formula, symmetry, theory, density-of-states mass of conduction electrons [mₑ], 300 K effective density of conduction-band states NC [per cm³], energy separation to the next conduction band of the same spin [eV], energy offset to the CBM of the other spin channel [eV], effective mass (holes) [mₑ], DOS effective mass m*_DOS (holes) [mₑ]
Ba₃Cu₃Sc₃InO₁₂, I222, r²SCAN, 1.7, 5.6e+19, 0.06, 1.74, 4.6, 3.0